Se5 Si2 Sr2 (P2_1/c, no. 14), Sb substitutional on Se, atomic position 4e: 0.09, 0.08, 0.94 by r2SCAN+rVV10 with HSE06 band edges => FWHM at 300 K of the luminescence from electron capture by a centre of charge 0 0.36 eV
F6 Pt1 Zn1 (R-3, no. 148), Li substitutional on Zn by r2SCAN with HSE06 band edges (remark: further charges may be stable) => FWHM at 300 K of the luminescence from electron capture by a centre of charge 0 0.60 eV
CdMoTeO6 (P-421m), interstitial H by r2SCAN+rVV10 with HSE06 band edges => free-to-bound emission linewidth at 300 K (hole capture in charge state 0) 0.70 eV
rutile MgF2 (P4_2/mnm, no. 136), Sc substitutional on Mg by HSE => free-to-bound emission linewidth at 300 K (hole capture in charge state 0) 0.83 eV
Ba2 S1 Se1 (R-3m, no. 166), Eu substitutional on Ba by r2SCAN+rVV10 with HSE06 band edges => FWHM at 300 K of the luminescence from electron capture by a centre of charge +1 0.35 eV
K3 O3 S1 V1 (P2_1/m, no. 11), vacant S site by r2SCAN with HSE06 band edges (remark: further charges may be stable) => free-to-bound emission linewidth at 300 K (hole capture in charge state 0) 0.51 eV
N6 Sr5 Ti2 (C2/c, no. 15), C substitutional on N, on the 8f position with (x, y, z) = (0.21, 0.1, 0.43) by r2SCAN with HSE06 band edges => FWHM at 300 K of the luminescence from electron capture by a centre of charge 0 0.47 eV
Ca6 K2 O15 Si4 (P2/c, no. 13), Al substitutional on Si, on the 4g position, fractional coordinates 0.22, 0.21, 0.24 by r2SCAN with HSE06 band edges => FWHM at 300 K of the luminescence from electron capture by a centre of charge 0 0.63 eV